Calculated properties

| Crystal | Symmetry | Case | Theory | Remark | Work function φ [eV] |
|---|---|---|---|---|---|
| tetragonal ordered Ba$_{0.5}$Sr$_{1.5}$Zn(1 1 0) surface | P4mm, No. 99 | slab thickness = 11.1 Å | HISS | - | 2.66 |
| NbWMo | - | (110) film, about 8 Å thick ({10-10} on the underlying hexagonal axes), with Co for the outermost W | optB88-vdW | - | 3.79 |
| Zr3Ag5 | - | (110) film, about 7 Å thick, with Zn for the outermost Ag | optB88-vdW | - | 3.35 |
| cubic manganese rhodium antimonide MnRhSb(1 1 0) surface | F$\bar{4}$3m, No. 216 | slab thickness = 4.2 Å | r²SCAN | - | 4.26 |
| lanthanum palladium copper oxide La$_2$PdCuO$_6$ | - | slab model of the (11$\bar{2}$0) surface, ~8 Å thick, outermost O replaced by Se | MGGAC | doubtful: a missing or small moment may come from starting with too little spin, or none | 6.82 |
| L10 PtHg(1 1 0) surface | - | slab thickness = 8.4 Å | WC | - | 4.07 |
| YSc2Te4 | - | (001) film, about 13 Å thick (on the ordered crystal's own axes), with S for the outermost Te | HSE12s | - | 4.39 |
| orthorhombic niobium iridium boride NbIrB$_3$(0 0 1) surface | Cmcm, No. 63 | slab thickness = 9.5 Å | GGA-PBEsol | - | 5.19 |
| tantalum niobium phosphide Ta$_2$NbP | - | slab model of the (010) surface, thickness ≈ 14 Å, indices referred to the ordered cell, V substituted for the outermost Nb | HSE03 | - | 4.55 |
| trigonal Sr-Au-Ga-Sn compound SrAu$_2$Ga$_2$Sn(11$\bar{2}$0) surface | P$\bar{3}$m1, No. 164 | slab thickness = 4.5 Å | HSE12s | - | 3.93 |
| In7GaSe8 | - | neutral In vacancy (site 1 of 3) in a sheet, 32-atom cell | r²SCAN+D3(BJ)-ATM | doubtful | 5.44 |
| AgCu2 | I4/mmm | (110) surface, 9.6 Å film | GGA-PBEsol | - | 4.50 |